Computed values

Formula, Symmetry, Case, Theory, Remark, Result, experimental value
Nb4CrSi3, I4/mcm, "(211) surface, no spin", PBEsol, -, work function Φ 3.8 eV, -
4Hb-tantalum disulphide, -, -, r²SCAN+rVV10, -, mass density 7.01 g/cm^3; signed distance to the hull of all other phases (positive above) -8 meV/atom; electronic density of states at the Fermi level N(EF) 0.41 per eV per atom, "TaS2 (trigonal): density 7.1 g/cm³ (powder, pyknometric)"
InGaS3, P6_1, carriers: holes, HSE06, -, "smallest eigenvalue of the hole effective mass tensor (HSE06, spin-orbit interaction neglected) 1.64 m_e; maximum directional hole effective mass (HSE06, without spin–orbit coupling) 4.73 m_e; assured HSE06 hole DOS effective mass without spin-orbit coupling 6.02 m_e; valence-band Nv*K* (HSE06 hybrid functional, w/o SOC) 3.7; assured hole Fermi surface complexity factor (HSE06, without SOC) 3.5; smallest same-k energy spacing of the two uppermost valence bands near the band edge in HSE06 without spin-orbit interaction 0.00 eV", -
Y3Te2, R-3m, -, "r²SCAN, from the Fermi surface", -, directionally averaged Drude plasma energy 1.91 eV, -
In4Se3S, Cm, temperature: 300, r²SCAN+rVV10, -, r2SCAN BTE lattice thermal conductivity along c at 300 K 9.24 W m⁻¹ K⁻¹, -
LaAsO3, P2_1/m, carriers: holes, "HSE06 with spin-orbit coupling where it matters, averaged at 300 K, over all directions", -, HSE06 mean hole effective mass mh* 1.28 m_e, -
CoGa2Al6, P-62m, -, "r²SCAN, harmonic", -, "maximum phonon energy ħω_max (r²SCAN) 346 cm⁻¹; lowest cell-doubling phonon frequency (r2SCAN, negative if imaginary) 49 cm⁻¹; upper-to-lower edge frequency ratio of the lowest phonon band gap (r2SCAN, 1 if no gap) 1; harmonic vibrational heat capacity per unit volume at 298 K calculated with r2SCAN 2.407 MJ/(m³·K)", -
Bi4O7, P-1, -, AMSET (on r²SCAN's bands), -, electron mobility (μe) in the PD 9.2 cm²/(V s); hole drift mobility in the photodiode 2.1 cm²/(V s), -
half-Heusler NbRuSb, -, -, HSE06, -, magnetic moment per atom 0.0 μ_B/atom, -
Pd4Ga3Ge, R3, -, revTPSS, -, mass density 10.05 g/cm^3; electronic density of states at the Fermi level N(EF) 0.21 per eV per atom, -
CaZn2As2, P-3m1, -, HSE06, -, calculated minimum direct band gap 1.23 eV; mass density 5.04 g/cm^3; signed distance to the hull of all other phases (positive above) -99 meV/atom, "density 5.06 g/cm³ (CaAl2Si2 type, X-ray density, X-ray diffraction)"
Sc2Ni2In, P4/mbm, -, r2SCAN, -, λ⟨ω²⟩ (r2SCAN) 98 meV²; α²F-weighted log-average phonon energy from r2SCAN 16.0 meV, -
Cs2Gd4Cu4S9, C2/m, -, r2SCAN, -, highest zone-centre vibrational wavenumber excluding the longitudinal-optical (LO) shift 321 cm⁻¹; relative contribution of the strongest band to the total infrared intensity 22 %; IR intensity of the strongest mode 1393 km/mol per formula unit; summed intensity of all IR-active modes per unit volume 14.38 km/mol per Å³; frequency of the most intense IR-active mode 213 cm⁻¹, -
HgCdPCl, Pmma, -, r²SCAN+rVV10, -, mass density 5.74 g/cm^3; signed distance to the hull of all other phases (positive above) 52 meV/atom; cohesive energy Ec 2.29 eV/atom, -
rubidium ditungstate (Rb2W2O7), P2_1/c, "bands: hse06, direction: fastest, kelvin: 300, field: 300, length: 50, deformation: 0.5", "ensemble Monte Carlo (on r²SCAN's valleys corrected by HSE06, with an input set by hand)", "with an input chosen by hand, with imaginary phonons left out", electron vd (300 kV/cm) 0.43 10⁷ cm/s; ensemble-averaged electron energy at a field strength of 300 kV/cm 0.047 eV; mean electron velocity over the first 50 nm of travel (E = 300 kV/cm) 0.421 10⁷ cm/s; electron mobility parallel to the electric field (Monte Carlo) 18 cm²/(V s), -
SrGaSbO5, P-1, -, HSE06, -, calculated energy gap 4.2 eV, -